First-principles data

- α-quartz SiO2(0001) covered with geminal silanols at a density of 9.7 nm⁻², band of the bend of OH bonded to Si (the lower in wavenumber of 2 such; 3 modes per cell), 1.4 nm² supercell: r2SCAN+rVV10 (remark: such values missed their lab check in r2SCAN+rVV10) intensity-weighted band center in the harmonic approximation 1003 cm-1, harmonic freq. (deuterated, H → D) 760 cm-1
- β-Si3N4(0001) with surface densities of 6.0 nm⁻² for NH2 and 6.0 nm⁻² for NH, band of the wag of NH2 bonded to Hf and Si (the lower in wavenumber of 2 such; one mode per cell) at the reacting site after the step N-H* + N-HfCl3* → (N)2HfCl2* + HCl (earlier: HfCl4 binds at N-H and loses Cl as HCl), 1.5 nm² supercell: DFT (PBEsol) (remark: such values missed their lab check in r2SCAN+rVV10; another conformer than in r2SCAN+rVV10; the product may have lower forms; less sure, as it couples to atoms that were held) harmonic frequency ω 742 cm-1
- (111) face of germanium with one hydrogen atom chemisorbed on each outermost atom, gain peak (mostly the umbrella of CH3 bonded to Si) in the infrared difference spectrum (after less before, reacting groups only, field normal to the surface, 20 cm-1 line width) of the step Ge-H* + SiMe3(NMe2) → Ge-SiMe3* + HNMe2, 1.2 nm² supercell: r2SCAN+rVV10 (remark: the product may have lower forms) harmonic frequency ω 1269 cm-1
- Ir(111), with a quarter layer of O in fcc hollows (2×2), band of the bend of IrH bonded to 9 Ir (the higher in wavenumber of 2 such; one mode per cell) at the reacting site after the step Pt(MeCp)Me3 → C9H15Pt* + H* (Pt(MeCp)Me3 dissociates at a C-H bond of the ring's methyl), 1.0 nm² cell: rev-vdW-DF2 (remark: such values missed their lab check in r2SCAN+rVV10; the product may have lower forms) harmonic frequency ω 524 cm-1
- a-InGaZnO4 terminated by OH at an areal density of 6.9 nm⁻², band of the symmetric N-C stretch of CH2 bonded to C and N (mixed with the N-Si stretch of SiH2 bonded to N and O; rock of CH3 bonded to C; the lower in wavenumber of 2 such; one mode per cell) at the reacting site before the step O-SiH2(NEt2)* + H2O → O-SiH2(OH)* + HNEt2 (earlier: SiH2(NEt2)2 binds at O-H and loses NEt2 as HNEt2), 1.2 nm² supercell: rev-vdW-DF2 (remark: such values missed their lab check in r2SCAN+rVV10; one small patch, and a learned potential made the glass) harmonic frequency ω 642 cm-1
- wurtzite ZnO (P63mc), N on O's site next to a vacancy of O, charge +1, Cs symmetry, local vibrational mode: the 2nd highest of 3 found about its light atoms: DFT (r2SCAN) (remark: its lab check passed, but had no case like this; may lie within the host's longitudinal optical band) harmonic frequency ω 609 cm-1, harmonic frequency ω with nitrogen-15 substituted for the defect's nitrogen-14 atom 594 cm-1
- hydroxylated m-HfO2(-111) with 2.3 terminal and 2.3 bridging OH groups per nm², band of the bend of OH bonded to Hf (one mode per cell) at the reacting site before the step O-H* + TaCl5 → O-TaCl4* + HCl, 1.3 nm² supercell: r2SCAN+rVV10 (remark: such values missed their lab check in r2SCAN+rVV10) harmonic frequency ω 693 cm-1
- α-quartz GeO2 (P3_121, trigonal), (P_Ge + V_Ge) complex, charge -1, C1 symmetry, local vibrational mode: the 5th highest of 6 found about its light atoms, in a phonon gap: DFT (r2SCAN) (remark: its lab check passed, but had no case like this; further local modes may be missing; may lie within the host's longitudinal optical band) harmonic frequency ω 633 cm-1
- corundum (Al2O3), (C_Al + La_Al) complex, charge -1, C1 symmetry, local vibrational mode: the 2nd highest of 2, an asymmetric O-C-O stretch: HSE06 at r2SCAN's lattice (remark: its lab check passed, but had no case like this) harmonic frequency ω 1107 cm-1
- bare Mo(110), band of the symmetric Mo-C stretch of CH3 bonded to three Mo (one mode per cell) at the reacting site after the step OMe* → O* + CH3* (earlier: OMe is adsorbed alone), 1.1 nm² cell: rev-vdW-DF2 (remark: such values missed their lab check in r2SCAN+rVV10; the product may have lower forms) harmonic frequency ω 405 cm-1
- bare Rh(111), band of the in-plane vibration of H bonded to three Rh (the higher in wavenumber of 2 such; 2 modes per cell) at the reacting site after the step H2 → H* + H* (H2 dissociates at a bond to H), 1.0 nm² cell: r2SCAN+rVV10 (remark: such values missed their lab check in r2SCAN+rVV10; the product may have lower forms) intensity-weighted band center in the harmonic approximation 825 cm-1, harmonic freq. (deuterated, H → D) 583 cm-1
- wurtzite GaN (P6_3mc, hexagonal), (B_Ga + V_Ga) complex, charge 0, C1 symmetry, local vibrational mode: the 3rd highest of 6, in a phonon gap: RPBE at r2SCAN's lattice (remark: its lab check passed, but had no case like this; the ground state's spin is unsure) harmonic frequency ω 478 cm-1
- alpha-SnO (P4/nmm, tetragonal), (K_Sn + H_i) complex, charge 0, C1 but nearly Cs symmetry, local vibrational mode: the highest of 3, mainly a stretch of O-H: PBEsol at r2SCAN's lattice (remark: the structure may be metastable in r2SCAN) harmonic frequency ω 3224 cm-1
- otherwise clean Si(001)-2×1, band of the Si-Cl stretch of Cl bonded to Si (one mode per cell) at the reacting site before the step Cl* + H* → HCl(g) (at the two atoms of one dimer (Si-Cl and Si-H)), 2.4 nm² cell: DFT (PBEsol) harmonic frequency ω 509 cm-1
- 4H-SiC, (Mg_Si + F_i) complex, 4H polytype, charge +1, C1 but nearly Cs symmetry, local vibrational mode: the 3rd highest of 5, mostly of atoms other than the defect's F and Mg, in a phonon gap: HSE06 at r2SCAN's lattice (remark: its lab check passed, but had no case like this; the ground state's spin is unsure) harmonic frequency ω 687 cm-1
- rocksalt MgO, (Al_Mg + B_Mg) complex, charge +2, Cs symmetry, local vibrational mode: the highest of 4: HSE06 at r2SCAN's lattice (remark: its lab check passed, but had no case like this) harmonic wavenumber for a supercell of 78 lattice sites with single-k-point sampling 1187 cm-1
- H/diamond(111) (one H on each outermost C), band of the bend of CH bonded to three C (mixed with the motion of the slab's own bonds; 8 modes per cell) at the reacting site after the step C-H* + Hf(NMe2)4 → C-Hf(NMe2)3* + HNMe2, 0.9 nm² supercell: r2SCAN+rVV10 (remark: the product may have lower forms) intensity-weighted band center in the harmonic approximation 1264 cm-1, harmonic freq. (deuterated, H → D) 1075 cm-1
- zincblende InP (F-43m, cubic), O_P defect, charge 0, Td symmetry, local vibrational mode: the only one, 3-fold degenerate, in a phonon gap: DFT (r2SCAN) (remark: its lab check passed, but had no case like this; may depend on the cell's size and k-points) harmonic frequency ω 246 cm-1, ω_harm (¹⁶O→¹⁸O at defect O) 233 cm-1
- zircon-type HfSiO4, (Si_Hf + Si_Hf) complex, charge +2, C1 symmetry, local vibrational mode: the highest of 4 found about its light atoms, in a phonon gap: HSE06 at r2SCAN's lattice (remark: its lab check passed, but had no case like this; further local modes may be missing) harmonic frequency ω 760 cm-1
- bare Ru(0001) surface, band of the in-plane vibration of H bonded to three Ru (the higher in wavenumber of 2 such; one mode per cell) at the reacting site after the step SiHMe3 → SiMe3* + H*, 1.0 nm² supercell: rev-vdW-DF2 (remark: such values missed their lab check in r2SCAN+rVV10; the product may have lower forms) harmonic frequency ω 823 cm-1